Simulation summary

hydroxylated monoclinic ZrO2(001), with 7.5 bridging OH per nm², etch step *Zr + *OH + HF(g) → *Zr-F + H2O(g) (HF turning OH into H2O), 1.07 nm² cell by r2SCAN+rVV10 -> Zr-F distance at the transition state (a bond that the reaction forms) 2.49 Å, O-H distance at the transition state (a bond that the reaction forms) 1.31 Å, F-H distance at the transition state (a bond that the reaction breaks) 1.05 Å, O-Zr distance at the transition state (a bond that the reaction breaks, shorter of two) 2.17 Å, O-Zr distance at the transition state (a bond that the reaction breaks, longer of two) 2.43 Å, lower bound on the transition state's imaginary frequency 64 cm-1
an O vacancy in amorphous InGaZnO4 of low density (5.53 g/cm³), 168-atom sample no. 6 by DD-PBE0 (remark: a learned potential made the glass; not checked against measurements; corrected for the glass's own relaxation) -> transition level below conduction band (+2/0, between each charge's most stable site) 0.56 eV
4H-SiC (space group P63mc), interstitial Ti, 4H polytype, charge +2, spin 1, about C3v symmetry, nucleus: Si with 4 C at 1.78 to 2.05 Å and 1 Ti at 2.22 Å, 2.22 Å from the atom with the most spin, mean of 3 alike by DD-PBE0 on HSE06 geometries (remark: the isotropic part lacks core polarization) -> isotropic ²⁹Si hyperfine coupling a -1.56 MHz, axial ²⁹Si hyperfine coupling b (A∥ = a + 2b) -3.13 MHz
CH3O adsorbed on Si-terminated ZrSi2(021) (axes c < a < b) by optB88-vdW//rev-vdW-DF2 (remark: the same calculation in rev-vdW-DF2 missed its lab check) -> formation energy (against CH4(g), H2O(g) and H2(g)) -0.59 eV
amorphous indium gallium zinc oxide with an atomic ratio of In:Ga:Zn = 1:1:2, O atom (neighbours Ga at 1.82 Å (which has 3 O), Zn at 1.96 Å (4 O), In at 2.02 Å (4 O); 2.8 Å from the defect) at an O vacancy holding one H (charge 0; as H on metal; the missing O was bonded to 2 Ga and 1 Zn; nearest metals Ga at 1.9 Å, Zn at 2.5 Å, Ga at 2.7 Å, Zn at 3.1 Å and Zn at 3.2 Å) by HSE06 on r2SCAN geometries (remark: a learned potential made the glass; this form is never the stable one in HSE06) -> net s spin on the atom (in its PAW sphere) 0.005 electrons, net p spin on the atom (in its PAW sphere) 0.047 electrons
w-AlN(0001) capacitor (Mo(110) electrodes, shorted, V = 0), 12 cation planes thick, bcc Mo strained to fit the film, abrupt single-domain model, at the interface that the polarization points away from by r2SCAN+rVV10 (remark: not checked against measurements) -> areal density of contacts from the film's N to the electrode's Mo 21.6 per nm², shortest length of contacts from the film's N to the electrode's Mo 2.16 Å, mean length of contacts from the film's N to the electrode's Mo 2.39 Å, areal density of contacts from the film's Al to the electrode's Mo 21.6 per nm², shortest length of contacts from the film's Al to the electrode's Mo 2.73 Å, mean length of contacts from the film's Al to the electrode's Mo 2.97 Å
gas-phase reaction ScF2⁻ → ScF⁻ + F by ωB97M-V//ωB97X-D3(BJ) (remark: not checked against measurements) -> dissociation energy at 0 K 6.69 eV
amorphous SiO2 with 4.1 OH per nm², carrying the product of O-H* + Mo(C6H6)2 → O-Mo(C6H6)(C6H6·H)*, reaction Mo(C6H6)(C6H6·H)* + H2 → MoH(C6H6)* + C6H6·H2, 1.45 nm² periodic slab model by ωB97M-V//r2SCAN+rVV10 (remark: not checked against measurements; a lower path may exist; one patch of a glass that a learned potential made; the precursor's own reaction is doubtful; the saddle covers only part of the step; the slab has a lower form) -> activation barrier (from the adsorbed state) 1.00 eV, transition-state energy (relative to the separated reactants) 0.89 eV